orthorhombic germanium monosulfide (space group Pnma, no. 62) was studied in HSE, where its calculated E_g equals 1.7 eV. Experiment gives it a band gap of 1.65 eV (orthorhombic, direct).